Simulation summary

We ran HSE06 on substitutional N on the S site in freestanding 2H-WS2 monolayer (remark: a lower bound, as the guest's own compounds aren't counted; not checked against measurements) and found that its formation energy when neutral (W-rich, with N from N2 gas) is 0.69 eV and its formation energy when neutral (S-rich, with N from N2 gas) is 2.07 eV.
When an adatom of Al on free-standing monolayer 2H-MoSe2 is calculated with HSE06 (remark: depends on the cell's size; not checked against measurements), the formation energy when neutral (from fcc Al) is 2.22 eV.